| compound | symmetry | functional | shear modulus [GPa] | Young's modulus [GPa] | Poisson ratio | density [g/cm³] | hydrostatic bulk modulus [GPa] | universal anisotropy index |
|---|---|---|---|---|---|---|---|---|
| rhombohedral HgRb4As2 | R-3m, No. 166 | r2SCAN+rVV10 | 6.8 | 17.9 | 0.31 | 3.95 | 15.6 | 1.1 |